{"compound": "La2SbBi", "space_group": "R-3m", "method": "PBEsol", "volume [Å³ per atom]": 34}
{"compound": "Ni2Pd", "space_group": "P-3m1", "method": "PBEsol", "volume [Å³ per atom]": 12}
{"compound": "SiGe5N8", "space_group": "Pm", "method": "PBEsol", "volume [Å³ per atom]": 12}
{"compound": "In2PN", "space_group": "P-4m2", "method": "PBE", "volume [Å³ per atom]": 21}